Calculated properties

the reaction Rh(MeCp)(chd)* → Rh(cyclo[C(CH2)CHCHCHCH])(chd)* + H* on Rh(111) precovered with 1.3 (MeCp) per nm², 1.57 nm² cell, chd: 1,3-cyclohexadiene by rev-vdW-DF2 (remark: this method missed its lab check on clean surfaces' barriers) => activation barrier relative to the adsorbed reactant 0.40 eV, TS energy shift, covered minus clean surface, gas-referenced 0.41 eV
C on Si's site near the interface of SiO2 on Si(001) (model 3), 1.4 Å into the amorphous SiO2 from interface 2, at a site bonded to 4 O, Fermi level at the VBM of Si, against graphite and Si by HSE06 (remark: one site in one model; not checked against measurements) => defect formation energy in charge state 0 7.41 eV, defect formation energy in charge state -1 10.08 eV
lanthanum interstitial in amorphous Ta39Al14N47, largest-void insertion with ionic relaxation, mean of the per-site values by PBEsol on r2SCAN geometries (remark: the same calculation in r2SCAN missed its lab check; a learned potential made the glass; other atoms move most in some hops; single hops understate the barrier to diffusion) => smallest single-jump activation barrier 2.37 eV, E_sol at the TS of the minimum-barrier hop (vs. bulk La) 2.42 eV
amorphous InGaZnO4 with 6.9 OH per nm², reaction O-H* + GaCl3 → O-GaCl2* + HCl (first ligand exchange), 1.16 nm² cell by HSE06-D3(BJ)//r2SCAN+rVV10 (remark: not checked against measurements; includes a rearrangement of the surface; one patch of a glass that a learned potential made) => E(pre-reaction complex) − E(surface) − E(gas-phase reactant) -2.24 eV
4H-SiC (P63mc), complex of a native C interstitial and Si-site vanadium, 4H polytype, charge +1, C3v symmetry, local vibrational mode: the only one, mainly a stretch of C-C by r²SCAN (remark: the ground state's spin is unsure) => harmonic frequency 1613 cm-1, harmonic vibrational wavenumber after ¹²C → ¹³C isotopic substitution of the defect's C 1576 cm-1, harmonic LVM frequency ω with ¹³C instead of ¹²C at one neighbour 1.32 Å from the defect C atom 1589 cm-1
Zr adsorbed on free-standing single-layer h-BN by dielectric-dependent range-separated hybrid r2SCAN (remark: such values missed their lab check) => (1+/0) CTL above the VBM 3.73 eV, CTL (+1/0) w.r.t. vacuum -4.12 eV
the aqueous oxidation of the Si-Ge bond of SiH2(GeH3)-GeH3 (a cluster model of SiGe) by HO2⁻, 4 further explicit waters, etchant at 1 mol/L, multistep oxidation by r2SCAN-D4/SMD//B3LYP-D4 (remark: this method missed its lab check) => reactant-complex free energy at 25 °C, referenced to the free reactants 23.1 kJ mol⁻¹, free energy of the Si–O bond-forming transition state TS1 relative to the isolated reactants at 25 °C 37.4 kJ mol⁻¹, ΔG(INT) vs. separated reactants (adduct, 25 °C) 16.1 kJ mol⁻¹, Gibbs energy at 25 °C of the 2nd TS (forming bond Ge–O, breaking bonds Si–Ge and O–O, one hydrogen transfer) minus that of the separated reactants 22.3 kJ mol⁻¹, ΔG of the product complex vs. separated reactants (25 °C) -409.4 kJ mol⁻¹
isolated Sn adatom at the B-type step (triangular microfacet) on Pd(111) by transition-state theory on PBEsol (remark: the same calculation in r2SCAN+rVV10 missed its lab check on barriers; the program warned about an electronic state) => hop frequency per pathway on the terrace at 25 °C 1e+10 s⁻¹, hop frequency per pathway on the terrace at 100 °C 2.9e+10 s⁻¹
amorphous indium-zinc oxide (1:2 In:Zn), O atom (bonded to 1 In and 2 Zn; 2.98 Å from the defect) at interstitial H (charge -1; as H on metal; nearest metals Zn at 1.8 Å, In at 1.9 Å, In at 2.3 Å, Zn at 2.8 Å and Zn at 3.2 Å) by r²SCAN (remark: not checked against measurements; a learned potential made the glass; usually not the lowest form at this charge; includes a lasting rearrangement of the glass; without the cell's charged background, about 0.2 eV higher per unit of positive charge; with the core hole its sign may differ) => initial-state oxygen 1s core-electron binding energy minus its mean value in the film without defects -0.20 eV, initial-state O 1s core-level shift (CLS) from the same atom's binding energy in the pristine structure 0.16 eV
(CH3)2NNH2 adsorbed on Mo(110) precovered with 2.9 (CH3)3CN per nm², 1.75 nm² cell by rev-vdW-DF2 => q_ads (Bader) -0.02 e, work function shift upon adsorption -0.35 eV, highest harmonic vibrational frequency of the adsorbate 3313 cm-1
Al(CH3CH(CH2)CH3)(iPr-amd) adsorbed on Al/Cu-terminated η2-CuAl(001) (axes b < c < a), iPr-amd: N,N'-diisopropylacetamidinate by rev-vdW-DF2 => shortest Al–Cu bond length between adsorbate and surface 2.40 Å, shortest Al-Al bond length at the adsorbate/surface interface 2.85 Å, shortest C–Al bond length between adsorbate and surface 2.10 Å, shortest N–Al bond length between adsorbate and surface 2.01 Å, longest Al-C bond length in the adsorbate 2.53 Å, length of the longest C-C bond within the adsorbed species 1.55 Å
diamond-cubic Ge (Fd-3m), Sn on Ge's site next to interstitial H, at the measured lattice, charge 0, spin 1/2, about C3v symmetry, nucleus: Ge with 4 Ge at 2.44 to 2.45 Å and 1 H at 2.77 Å, 3.97 Å from the atom with the most spin, mean of 3 alike by DD-PBE0 on HSE06 geometries (remark: this charge is never the stable one; sensitive to the k-mesh) => local spin population from Voronoi analysis 0.042 electrons
clean Ru(0001), band of the antisymmetric C-H stretch of CH3 bonded to N (2 modes per cell) at the reacting site after the step NMe2* → NMe* + CH3* (earlier: NMe2 is adsorbed alone), in-plane cell area of 1.0 nm² by r2SCAN+rVV10 (remark: not checked against measurements; the product may have lower forms) => infrared band strength per cell for out-of-plane polarisation 0.0 km/mol
gas-phase formation of TiH2F2 and BH2F from TiHF3 and BH3 via ligand exchange by CCSD(T)//ωB97X-D3(BJ) (remark: not checked against measurements) => ΔH_rxn at 298 K 70.1 kJ mol⁻¹
reaction Al(C2H5)(dmap)* → Al(dmap)* + C2H5* on Al/Cu-terminated θ-CuAl2(101), dmap: 1-dimethylamino-2-propoxide by harmonic transition-state theory on r2SCAN+rVV10//rev-vdW-DF2 (remark: the same calculation in rev-vdW-DF2 missed its lab check on barriers) => log10(k1/s⁻¹), forward step, T = 200 °C 1.5, log10(k1/s⁻¹), forward step, T = 300 °C 3.4, log10(k1/s⁻¹), forward step, T = 400 °C 4.7, log10 kb (s⁻¹ per site, unit coverages) at 300 °C 3.6
low-cristobalite SiO2(101) (single-silanol coverage: 4.9 nm⁻²), band of the skeletal bend at N bonded to two C, Hf and Si (one mode per cell) at the reacting site after the step Hf-O-H* + SiH(NMe2)3 → Hf-O-SiH(NMe2)2* + HNMe2 (earlier: HfCl4 binds at O-H and loses Cl as HCl, then H2O replaces the grafted group's Cl with OH, releasing HCl (three times)), in-plane cell area of 1.6 nm² by r2SCAN+rVV10 (remark: not checked against measurements; the product may have lower forms) => infrared band strength per cell for out-of-plane polarisation 1.6 km/mol